DFT results

Formula; Symmetry; Theory; Remark; Energy of mixing from MgCd2ZnO4 and MgCd2ZnS4 in the Pm structure [meV/atom]
MgCd2ZnS3O; Pm; rMS-RPBEl; doubtful: it includes the strain energy of another functional's geometry; 40.95